Computed values

LAK on r2SCAN geometries gives a Zn atom (bonded to 4 O at 1.94 to 2.03 Å) in underdense amorphous InGaZnO₄ of density 4.75 g/cm³ (defect-free, quenched sample 4) (remark: such values missed their lab check; a learned potential made the glass) a ⁶⁷Zn quadrupolar coupling constant C_Q of 43.7 MHz.

r2SCAN gives a Zn atom (bonded to 3 O and 1 H; to 4 O without the defect; 1.73 Å from the defect) at an O vacancy holding one H (charge +1; as H on metal; the missing O was bonded to 4 Zn; nearest metals Zn at 2.1 Å, Zn at 2.3 Å, Zn at 2.4 Å, Zn at 2.6 Å and Zn at 3.3 Å) in a-InGaZnO (In:Ga:Zn = 1:1:4) (remark: such values missed their lab check; a learned potential made the glass; includes a lasting rearrangement of the glass) a ⁶⁷Zn quadrupolar coupling constant C_Q of -17.5 MHz and an electric-field-gradient (EFG) asymmetry η of 0.51.

HSE06 on r2SCAN geometries predicts that a Zn atom (bonded to 5 O at 1.99 to 2.16 Å) in amorphous In-Zn-O with In:Zn = 1:3 (defect-free, quenched sample 4) (remark: such values missed their lab check; a learned potential made the glass; the sign means little, as η is near 1) has a ⁶⁷Zn quadrupolar coupling constant C_Q of -15.7 MHz.

r2SCAN gives a Zn atom (bonded to 4 O at 1.92 to 2.01 Å) in a-InGaZnO (In:Ga:Zn = 5:1:6) (defect-free, quenched sample 3) (remark: such values missed their lab check; a learned potential made the glass) a ⁶⁷Zn quadrupolar coupling constant C_Q of 16.6 MHz and an electric-field-gradient (EFG) asymmetry η of 0.86.

r2SCAN predicts that a Zn atom (with a share of the trapped electrons; neighbours O at 1.89 and 1.97 Å; nearest metal Ga at 2.37 Å; 2.52 Å from the defect) at an O vacancy holding one H (charge -1; as H on metal; the missing O was bonded to 2 Ga and 1 Zn; nearest metals Ga at 1.8 Å, Zn at 2.0 Å, Ga at 2.4 Å, Zn at 2.5 Å and Zn at 3.1 Å) in amorphous In-Ga-Zn oxide (In:Ga:Zn = 1:3:6) (remark: such values missed their lab check; a learned potential made the glass; it may ionize in a larger cell; metals trap two of the electrons, and in HSE06 such forms are almost never as stable as charge +1) has a ⁶⁷Zn quadrupolar coupling constant C_Q of 49.9 MHz and an electric-field-gradient (EFG) asymmetry η of 0.39.

r2SCAN with semicore states predicts that a Zn atom (bonded to 4 O at 1.94 to 2.05 Å) in amorphous In-Zn-O with In:Zn = 1:1 (defect-free, quenched sample 2) (remark: such values missed their lab check; a learned potential made the glass; the sign means little, as η is near 1) has a ⁶⁷Zn quadrupolar coupling constant C_Q of 15.7 MHz.

r2SCAN gives a Zn atom (bonded to 4 O; 3.66 Å from the defect) at an O vacancy holding one H (charge +1; as H on metal; the missing O was bonded to 1 In and 2 Zn; nearest metals Zn at 1.9 Å, In at 2.0 Å, Zn at 2.0 Å, In at 3.2 Å and Zn at 3.3 Å) in amorphous In-Zn oxide (In:Zn = 1:2) (remark: such values missed their lab check; a learned potential made the glass) a ⁶⁷Zn quadrupolar coupling constant C_Q of 30.8 MHz and an electric-field-gradient (EFG) asymmetry η of 0.74.

HSE06 on r2SCAN geometries predicts that a Zn atom (bonded to 4 O at 1.94 to 2.04 Å) in a-InGaZnO (In:Ga:Zn = 1:1:2) (defect-free, quenched sample 3) (remark: such values missed their lab check; a learned potential made the glass) has a ⁶⁷Zn quadrupolar coupling constant C_Q of -13.3 MHz.